{"formula": "α-Al2O3", "sg": "R-3c", "case": "interstitial Ru, charge 0, spin 1, about S6 symmetry, nucleus: Ru with 2 Al at 2.20 Å and 6 O at 2.22 Å, part of the defect and with the most spin", "xc": "DD-PBE0 on HSE06 geometries", "remark": "not checked against measurements; the ground state is unsure", "¹⁰¹Ru quadrupole coupling constant C_Q [MHz]": 147}
{"formula": "monoclinic ZrO2", "sg": "P21/c", "case": "Ru on Zr's site, charge -3, spin 1/2, about C1 symmetry, nucleus: Ru with 4 O at 1.98 to 2.13 Å and 2 Zr at 2.68 to 2.79 Å, part of the defect and with the most spin", "xc": "r²SCAN on HSE06 geometries", "remark": "not checked against measurements; this charge is never the stable one", "¹⁰¹Ru quadrupole coupling constant C_Q [MHz]": 124}